Calculations on NaCrP2S6 in P21/c with r²SCAN yield a G-modulus of 9 GPa and an E of 24 GPa.
With r2SCAN+rVV10, we obtain for Ac1 Bi1 Li1 in #187 a G-modulus of 34 GPa and an E of 82 GPa.
With r2SCAN+rVV10, we obtain for Bi2 Rh1 Sr1 in #71 a G-modulus of 24 GPa and an E of 65 GPa.
Calculations on C1 Sb1 Zr2 in #194 with r²SCAN yield a G-modulus of 58 GPa and an E of 154 GPa.
With r²SCAN, we obtain for Hf4MnZn3 in P4/mmm a G-modulus of 66 GPa and an E of 170 GPa.
Calculations on YAB (YAB) with r²SCAN yield a G-modulus of 92 GPa and an E of 239 GPa.
Calculations on Ag1 Cr1 F4 in #14 with r²SCAN yield a G-modulus of 27 GPa and an E of 71 GPa.
Calculations on Ni3 Sc3 Zn1 in #63 with r²SCAN yield a G-modulus of 37 GPa and an E of 100 GPa.
Calculations on yttrium nickel borocarbide in #139 with r²SCAN yield a G-modulus of 82 GPa and an E of 215 GPa.
With GGA-PBEsol, we obtain for C4 Ga1 Ti3 in #221 a G-modulus of 146 GPa and an E of 364 GPa.
Calculations on B1 S4 Y5 in #12 with r²SCAN yield a G-modulus of 62 GPa and an E of 151 GPa.
With r²SCAN, we obtain for Ba4 N4 Zr1 in #2 a G-modulus of 20 GPa and an E of 54 GPa.
With r2SCAN+rVV10, we obtain for Ag2 Si1 Te4 Zn1 in #82 a G-modulus of 17 GPa and an E of 46 GPa.
Calculations on monoclinic strontium orthosilicate with r²SCAN yield a G-modulus of 50 GPa and an E of 126 GPa.
Calculations on Cu1 Pd2 Zr1 in #139 with r²SCAN yield a G-modulus of 63 GPa and an E of 169 GPa.
With r²SCAN, we obtain for Au1 Bi1 O2 in #11 a G-modulus of 21 GPa and an E of 57 GPa.
With r²SCAN, we obtain for ZnInAsS in R3m a G-modulus of 29 GPa and an E of 75 GPa.
Calculations on Na5Ca2 in R-3m with GGA-PBEsol yield a G-modulus of 4 GPa and an E of 10 GPa.
With r2SCAN+U, we obtain for As1 Cr1 O6 Sc1 in #9 a G-modulus of 99 GPa and an E of 253 GPa.
With r²SCAN, we obtain for Ta2Au in P42/mnm a G-modulus of 94 GPa and an E of 247 GPa.
With r2SCAN+rVV10, we obtain for stannite silver zinc tin sulfide a G-modulus of 17 GPa and an E of 46 GPa.
Calculations on Ag1 Ba6 Rh2 in #12 with r²SCAN yield a G-modulus of 6 GPa and an E of 15 GPa.
With r²SCAN, we obtain for MnFe4Si3 in Im-3m a G-modulus of 176 GPa and an E of 433 GPa.
With r²SCAN, we obtain for Pd2As in Cmc21 a G-modulus of 32 GPa and an E of 88 GPa.
With r2SCAN+U, we obtain for CuCdF4 in I4/mcm a G-modulus of 36 GPa and an E of 98 GPa.
With r2SCAN+rVV10, we obtain for Sn3 Te3 Y10 in #189 a G-modulus of 41 GPa and an E of 101 GPa.
With r2SCAN+U, we obtain for F6 In2 Mn1 in #2 a G-modulus of 27 GPa and an E of 71 GPa.
Calculations on Hf3 La1 N4 in #194 with r²SCAN yield a G-modulus of 146 GPa and an E of 358 GPa.
Calculations on B2 RhGa with r²SCAN yield a G-modulus of 77 GPa and an E of 206 GPa.
Calculations on N3 Sc2 Zr1 in #139 with r²SCAN yield a G-modulus of 176 GPa and an E of 422 GPa.
Calculations on MnNbCl6 in R-3 with r2SCAN+U yield a G-modulus of 19 GPa and an E of 46 GPa.
With r2SCAN+U, we obtain for Cu1 F6 Ga1 in #148 a G-modulus of 50 GPa and an E of 115 GPa.